First-principles data

ordered Zr$_{0.5}$Ti$_{0.5}$O$_2$(110) slab (space group I4$_1$md), film thickness 9.4 Å by HSEsol → EA 3.9 eV
BaSrPBr (space group R3m), (11-20) surface, 4.5 Å film by DFT-r2SCAN → EA 1.6 eV
scheelite ScVO$_4$(001) slab, film thickness 10.6 Å by DFT-r2SCAN → EA 5.3 eV
Cs$_2$RbScF$_6$, (110)-oriented film, thickness ≈ 13 Å, indices referred to the ordered cell, Br substituted for the outermost F by DFT (LDA) → EA 3.0 eV
BiGaSe3 (space group P21/m), (010) surface, 11.7 Å film by DFT-PBEsol → EA 4.2 eV
CsTl$_4$I$_5$(010) slab (space group Immm), film thickness 10.6 Å by DFT-HSE06 → EA 2.2 eV
InAl$_4$PSb$_4$(100) slab (space group I$\bar{4}$), film thickness 9.6 Å by WC → EA 4.3 eV
Cs$_2$SnBr$_4$I$_2$(100) slab (space group I4/mmm), film thickness 4.0 Å by DFT-HSE06 → EA 4.3 eV
RbHgSbSe3 (space group P21/c), (001) surface, 12.6 Å film by HISS → EA 2.6 eV
AlNbO$_4$(010) slab (space group P2$_1$2$_1$2), film thickness 9.9 Å by DFT-r2SCAN → EA 4.1 eV
Sc$_2$Se$_3$, yttrium-for-scandium substitution in a sheet, 1 of 14 replaced by r2SCAN+rVV10 → EA 4.9 eV
CsAu$_2$P(110) slab (space group Cmcm), film thickness 8.7 Å by HSE12 → EA 2.4 eV